Simulation summary

## transition state for the insertion reaction RhH(CO)4 + GeH2 → Rh(GeH3)(CO)4 in the gas phase, on the S = 0 spin surface
ωB97X-D3(BJ) results
imag. freq. (abs. value): 759 cm-1
C–Ge distance for the extra bond between the two reactants: 2.80 angstrom
Mayer bond order of the additional C–Ge bond between the two reactants: 0.18
Σq_Hirshfeld (atoms of reactant 1): 0.03 e

## TS of the protolysis Rh(OH)2Cl(g) + H2O(g) → Rh(OH)3(g) + HCl(g), on the S = 0 spin surface
ωB97X-D3(BJ) results
imag. freq. (abs. value): 495 cm-1
Σq_Hirshfeld (atoms of reactant 1): 0.01 e

## TS of the protolysis Ni(CH2CHCH2)2(g) + CH3SH(g) → Ni(CH2CHCH2)(CH3S)(g) + CH3CHCH2(g), on the S = 0 spin surface
ωB97X-D3(BJ) results
imag. freq. (abs. value): 1087 cm-1
Σq_Hirshfeld (atoms of reactant 1): -0.05 e

## transition state of the gas-phase abstraction Si(CH3)3(N(CH3)2) + O → Si(CH2)(CH3)2(N(CH3)2) + OH, triplet PES
ωB97X-D3(BJ) results
imag. freq. (abs. value): 1452 cm-1
Σq_Hirshfeld (atoms of reactant 1): 0.14 e
net spin population (α − β) on the first reactant moiety: 0.55

## TS of the protolysis Rh(CH2CHCH2)(CO)2(g) + PH3(g) → Rh(PH2)(CO)2(g) + CH3CHCH2(g), step 2 of 2 on the singlet surface
ωB97X-D3(BJ) results
imag. freq. (abs. value): 817 cm-1
Rh–H distance for the extra bond between the two reactants: 1.60 angstrom
Mayer bond order of the additional Rh–H bond between the two reactants: 0.58
Σq_Hirshfeld (atoms of reactant 1): 0.21 e

## activated complex in the gas-phase protolytic reaction HfI4 + (CH3)2NNH2 → Hf(CH3N(CH3)NH)I3 + HI, step 1 of 2 on the singlet surface
ωB97X-D3(BJ) results
imag. freq. (abs. value): 51 cm-1
Σq_Hirshfeld (atoms of reactant 1): -0.40 e

## transition state of the gas-phase ligand exchange Pt(CH3)3Cp + AlCl3 → Pt(CH3)3Cl + AlCpCl2, step 1 of 2 on the singlet surface
ωB97X-D3(BJ) results
imag. freq. (abs. value): 78 cm-1
Σq_Hirshfeld (atoms of reactant 1): 0.37 e

## the transition state of the gas-phase ligand exchange InF3 + SiH(CH3)3 → InHF2 + SiF(CH3)3, singlet path
ωB97X-D3(BJ) results
imag. freq. (abs. value): 179 cm-1
In–Si distance for the extra bond between the two reactants: 3.01 angstrom
Mayer bond order of the additional In–Si bond between the two reactants: 0.16
Σq_Hirshfeld (atoms of reactant 1): -0.16 e

## the transition state of the gas-phase oxidative addition RhCl3 + PH3 → RhH(PH2)Cl3, singlet path
ωB97X-D3(BJ) results
remark: spin-contaminated
imag. freq. (abs. value): 270 cm-1
Σq_Hirshfeld (atoms of reactant 1): -0.23 e
magnitude of the summed atomic spin populations of the first reactant: 0.08

## the transition state of the gas-phase ligand exchange Co(tmeda)Cl2 + SiH(CH3)3 → CoH(tmeda)Cl + SiCl(CH3)3, quartet path; tmeda: tetramethylethylenediamine
ωB97X-D3(BJ) results
imag. freq. (abs. value): 76 cm-1
Co–Si distance for the extra bond between the two reactants: 2.92 angstrom
Mayer bond order of the additional Co–Si bond between the two reactants: 0.19
Σq_Hirshfeld (atoms of reactant 1): 0.10 e
net spin population (α − β) on the first reactant moiety: 2.90

## TS of the protolysis SiF3OCH3(g) + CH3OH(g) → SiF2(OCH3)2(g) + HF(g), on the S = 0 spin surface
ωB97X-D3(BJ) results
imag. freq. (abs. value): 673 cm-1
Σq_Hirshfeld (atoms of reactant 1): -0.21 e

## TS of the protolysis Ta(CH3)3Cl2(g) + CH3OH(g) → Ta(CH3O)(CH3)2Cl2(g) + CH4(g), on the S = 0 spin surface
ωB97X-D3(BJ) results
imag. freq. (abs. value): 1226 cm-1
Ta–H distance for the extra bond between the two reactants: 2.09 angstrom
Mayer bond order of the additional Ta–H bond between the two reactants: 0.14
Σq_Hirshfeld (atoms of reactant 1): -0.08 e